Computed values

orthorhombic NaAgGa2Br8 (Amm2, No. 38) by MACE-MPA-0+D3(BJ) (machine-learned potential) -> enthalpy of formation -1.1 eV per atom
cubic TiFe2C (Fm-3m, No. 225) by DFT-LDA -> volume 9 Å³ per atom
orthorhombic Ga2In6SbAs7 (Amm2, No. 38) by GGA-PBEsol -> mean interatomic distance between antimony and its 4 nearest neighbouring atoms 2.707 angstrom
monoclinic ordered WGe0.75Si1.25 (Pm, No. 6) by GGA-PBE -> electronic density of states near the Fermi level (within about 0.4 eV) 0.174 states/eV per atom
β-Si3N4 (P6_3/m, No. 176), O atom occupying a N lattice site (O_N) (site 1 of 2), site fraction 1/16 by GGA-PBEsol (remark: doubtful) -> net magnetic moment of the simulation cell (spin only) 0.000 Bohr magnetons, largest single-site spin moment (m_max) 0.000 Bohr magnetons
low cristobalite (SiO2) by HSE06@PBE -> calculated band gap E_g 7.3 eV [measured: SiO2 (phase not stated): band gap 9.0 eV (indirect)]
orthorhombic ZnCd3SSeTe2 (Pmm2, No. 25) by GGA-PBE -> bulk modulus K 44 GPa
rhombohedral ordered In0.5Ga0.5N (R-3m, No. 166), (11-20) facet, 4.7 Å thick film by optB88-vdW (remark: doubtful) -> work function Φ 4.9 eV
monoclinic WTiO4 (P2/c, No. 13) by MACE-MPA-0 (machine-learned potential) (remark: doubtful: it relaxed to a cell whose proportions differ from the given one's by over 8%) -> bulk modulus K 199 GPa
monoclinic In2GaAlSb4 (Cm, No. 8), (0 1 0) facet, 6.8 Å thick film by GGA-PBE -> calculated lowest direct bandgap 0.529 eV
Nb2Rh5Cu2Al5 (P4mm), Sn substituting for Al (site 4 of 5), 20% Sn by DFT-LDA (remark: doubtful: the average over energy may be far from the value at the Fermi level itself, and can even change the other way) -> electronic density of states near the Fermi level (within about 0.4 eV) 0.463 states/eV per atom
GeSiO4 (P21/c), (001) surface, 7.0 Å film by PBE0@PBE -> E_vac − E_VBM 8.9 eV
orthorhombic WTaSi4 (Cmmm, No. 65), (1 0 0) facet, 6.9 Å thick film by PET-OMat-S (machine-learned potential) -> γ_surf 2.0 J/m^2
eta-AuSn4 (Ccce, No. 68), (0 0 1) facet, 13.1 Å thick film by GGA-PBEsol -> electronic density of states near the Fermi level (within about 0.2 eV) 0.466 states/eV per atom
monoclinic Al2B3P5 (Cm, No. 8) by GGA-PBEsol -> shortest interatomic distance d_min 1.948 angstrom
monoclinic WMoS3Se (Pm, No. 6), two-dimensional crystal, 1-layer slab by DFT-LDA (remark: doubtful) -> electron affinity χ 4.2 eV